DFT results

Compound & Symmetry & System & Method & Remark & Nb site-projected magnetic moment inside the PAW augmentation sphere, defect charge -1 [Bohr magnetons] & Nb site-projected magnetic moment inside the PAW augmentation sphere, defect charge -2 [Bohr magnetons] \\
\hline
AlSb & F-43m & Nb on Al's site & r2SCAN+rVV10 & the spin is unsure & 1.72 & 1.16 \\